DFT results

We ran r2SCAN on r2SCAN+rVV10 geometries on a C atom (in CH3; bonded to 3 H, and to Pt of the surface) of the adsorbed product of the step AlMe2(OiPr) → AlMe(OiPr)* + Me* on bare Pt(111) surface (adsorbed at an areal density of 0.94/nm²) (remark: the program warned about the relaxation's electronic state; the product may have lower forms) and found that its initial-state Bader charge of C (no core hole) is -0.11 e, its Bader atomic charge q(C) in the core-hole final state, hole charge counted is -1.07 e and its Bader electrons gained by the adsorbate upon core-hole creation (overestimates the charge transfer) is 0.77.